Calculated properties

Calculations on KTl$_{2}$CuO$_{2}$ (Pnnm, No. 58) with r2SCAN+rVV10 yield a calculated band gap of 0.38 eV.
Calculations on Tl2C6S (R-3m) with r2SCAN+rVV10 yield a calculated band gap of 0.00 eV.
With r2SCAN, we obtain for Ca$_{2}$C$_{3}$ (Cmce, No. 64) a density of 2.65 g/cm³ and a cohesive energy of 5.68 eV/atom.
With HSE06, we obtain for Cs2PbI4 (I4/mmm) a calculated least direct gap of 2.30 eV and a calculated band gap with spin-orbit coupling of 1.39 eV.